crystal; symmetry; system; method; remark; result
VSn(10-10); P6/mmm, #191; 12.5 Å slab; SCAN+rVV10; -; electron work function 4.3 eV
V4Al5; I4/mmm, #139; -; rev-vdW-DF2; doubtful: it includes the strain energy of another functional's geometry; E_form -0.2 eV atom⁻¹
alpha-Cr; -; platinum at a substitutional site, site fraction 1/32; PBEsol; doubtful; "a 2.832 Å; mean distance between the dopant and its 8 nearest neighbours 2.542 Å; volume change per atom 1.865 %"
Pt2AuAg8; C2/m, #12; -; rMS-RPBEl; doubtful: it includes the strain energy of another functional's geometry; E_form 0.0 eV atom⁻¹